Compound; Symmetry; Case; Method; Remark; Result
Hf2TaMoSi2; Pmn21; (100) surface, 5.3 Å film; EV93; -; near-Fermi-level density of states (DOS, window half-width ≈ 0.2 eV) 0.850 states/eV per atom
V5Ru6Zn; Cmmm, orthorhombic; (010)-oriented surface, 18.9 Å slab; DFT (LDA); -; near-Fermi-level density of states (DOS, window half-width ≈ 0.2 eV) 0.934 states/eV per atom
Heusler MnPd2Sn; -; (110)-oriented surface, 6.7 Å slab; DFT-PBEsol; -; "near-Fermi-level density of states (DOS, window half-width ≈ 0.2 eV) 0.464 states/eV per atom; max. atomic spin moment ms 4.190 μB"
ScRhCoIn; F-43m, cubic; (110)-oriented surface, 6.6 Å slab; DFT-r2SCAN; doubtful; near-Fermi-level density of states (DOS, window half-width ≈ 0.2 eV) 0.649 states/eV per atom
Y2BiTe; R-3m, rhombohedral; (11-20)-oriented surface, 6.6 Å slab; SG4; -; near-Fermi-level density of states (DOS, window half-width ≈ 0.2 eV) 0.497 states/eV per atom
IrRhZnSi; F-43m; (110) surface, 10.4 Å film; HSEsol; -; near-Fermi-level density of states (DOS, window half-width ≈ 0.2 eV) 0.290 states/eV per atom
MgLaZn2In; I-4m2, tetragonal; (100)-oriented surface, 8.8 Å slab; HSE12+SOC; doubtful; near-Fermi-level density of states (DOS, window half-width ≈ 0.2 eV) 0.402 states/eV per atom
NiHfAs2; P4/nmm, tetragonal; (100)-oriented surface, 7.6 Å slab; DFT-HSE06; -; near-Fermi-level density of states (DOS, window half-width ≈ 0.2 eV) 0.481 states/eV per atom
Rh4Co; I4/m, tetragonal; (110)-oriented surface, 12.5 Å slab; DFT-r2SCAN; -; "near-Fermi-level density of states (DOS, window half-width ≈ 0.2 eV) 1.328 states/eV per atom; spin polarization near the Fermi level -3.12 %; max. atomic spin moment ms 2.292 μB"
IrRh2Zn; I4/mmm, tetragonal; -; LDA (VWN); -; "near-Fermi-level density of states (DOS, window half-width ≈ 0.2 eV) 0.757 states/eV per atom; average vF 3.498 10⁵ m/s"
Y2Rh2Zn; Immm, orthorhombic; (010)-oriented surface, 11.6 Å slab; r²SCAN+D3(BJ); -; near-Fermi-level density of states (DOS, window half-width ≈ 0.2 eV) 0.516 states/eV per atom
HfZrB4; P6/mmm, hexagonal; (11-20)-oriented surface, 6.3 Å slab; WC; -; near-Fermi-level density of states (DOS, window half-width ≈ 0.2 eV) 0.408 states/eV per atom
PbTe2; I4/mcm, tetragonal; (100)-oriented surface, 6.9 Å slab; MS1; -; near-Fermi-level density of states (DOS, window half-width ≈ 0.2 eV) 0.129 states/eV per atom
Mg2La3Ag; P4/mmm, tetragonal; -; HSEsol; -; near-Fermi-level density of states (DOS, window half-width ≈ 0.2 eV) 0.811 states/eV per atom
Sr2Pt3Zn6; -; (10-10) slab, film thickness ~13 Å, plane indexed on the ordered lattice; DFT-HSE06; -; near-Fermi-level density of states (DOS, window half-width ≈ 0.2 eV) 0.357 states/eV per atom
La2SbO2; I4/mmm, tetragonal; (101)-oriented surface, 7.7 Å slab; DFT-r2SCAN; doubtful: the cells may differ in a second way, such as a distortion that only some of them made, so their differences needn't come from the stated change; near-Fermi-level density of states (DOS, window half-width ≈ 0.2 eV) 0.244 states/eV per atom
Au2Ga2Sb; P6_3/mmc, hexagonal; (0001)-oriented surface, 6.4 Å slab; HISS+SOC; -; near-Fermi-level density of states (DOS, window half-width ≈ 0.2 eV) 0.308 states/eV per atom
Sc2PdCu2; I4/mmm, tetragonal; (101)-oriented surface, 9.6 Å slab; DFT-HSE06; -; near-Fermi-level density of states (DOS, window half-width ≈ 0.2 eV) 0.539 states/eV per atom
ZrTa8Nb2; -; (001) slab, film thickness ~7 Å, plane indexed on the ordered lattice, V replacing the outermost Ta atoms; DFT-PBEsol; -; near-Fermi-level density of states (DOS, window half-width ≈ 0.2 eV) 1.345 states/eV per atom
ThSi2-type YSi2; I41/amd; -; DFT-HSE06; -; near-Fermi-level density of states (DOS, window half-width ≈ 0.2 eV) 0.368 states/eV per atom
MnAl; Pm-3m; (110) surface, 18.5 Å film; HSE12s; -; "near-Fermi-level density of states (DOS, window half-width ≈ 0.2 eV) 0.256 states/eV per atom; spin polarization near the Fermi level -45.57 %; max. atomic spin moment ms 4.325 μB"
Pd2Au8Al; C2/m; (100) surface, 13.8 Å film; DFT-PBEsol; -; near-Fermi-level density of states (DOS, window half-width ≈ 0.2 eV) 0.371 states/eV per atom
BaZn2InSn; P4/nmm; (100) surface, 9.3 Å film; rVV10; doubtful; near-Fermi-level density of states (DOS, window half-width ≈ 0.2 eV) 0.430 states/eV per atom
MoRhPt; I4mm, tetragonal; (110)-oriented surface, 3.9 Å slab; DFT-HSE06; -; near-Fermi-level density of states (DOS, window half-width ≈ 0.2 eV) 0.520 states/eV per atom
ScZrRh2; Fm-3m; (110) surface, 11.4 Å film; DFT-PBEsol; -; near-Fermi-level density of states (DOS, window half-width ≈ 0.2 eV) 0.567 states/eV per atom
Mo5Ag; P2/m, monoclinic; (100)-oriented surface, 10.7 Å slab; DFT-r2SCAN; -; near-Fermi-level density of states (DOS, window half-width ≈ 0.2 eV) 0.746 states/eV per atom
SrPdZnGe2; I-4m2; (100) surface, 4.3 Å film; DFT-r2SCAN; -; near-Fermi-level density of states (DOS, window half-width ≈ 0.2 eV) 0.491 states/eV per atom
Mg4La2PtAg; Amm2, orthorhombic; -; r²SCAN+SOC; -; near-Fermi-level density of states (DOS, window half-width ≈ 0.2 eV) 0.519 states/eV per atom
ScTe; P4/nmm, tetragonal; -; DFT-PBEsol; -; "near-Fermi-level density of states (DOS, window half-width ≈ 0.2 eV) 0.625 states/eV per atom; average vF 4.059 10⁵ m/s"
Cu7Al3; C2/m, monoclinic; (100)-oriented surface, 12.8 Å slab; DFT (LDA); -; near-Fermi-level density of states (DOS, window half-width ≈ 0.2 eV) 0.356 states/eV per atom
Mg4Au5Al; P4/mmm, tetragonal; (101)-oriented surface, 12.7 Å slab; DFT (LDA); doubtful; near-Fermi-level density of states (DOS, window half-width ≈ 0.2 eV) 0.292 states/eV per atom
Ru4Ni3; C2/m; -; DFT (LDA); -; near-Fermi-level density of states (DOS, window half-width ≈ 0.2 eV) 1.112 states/eV per atom